DFT results

1. the reactant complex of the gas-phase reaction Mo(MeCp)(CO)2(NO) + Si(NH2)4 → Mo(NHSi(NH2)3)(CO)2(NO) + MeCpH, singlet; second reactant: a molecular model of an amino group; surface modeled: silicon nitride; MeCpH: 1-methylcyclopentadiene: ωB97X-D3(BJ) Mo-C internuclear distance for the bond broken in going from reactants to products 2.32 Å, Mo-C MBO (bond broken on reaction) 1.82, H-N internuclear distance for the bond broken in going from reactants to products 1.01 Å, H-N MBO (bond broken on reaction) 0.92, distance between the Mo and N atoms that become bonded in the reaction 4.15 Å, Mo–N Mayer BO (bond made in the reaction) 0.00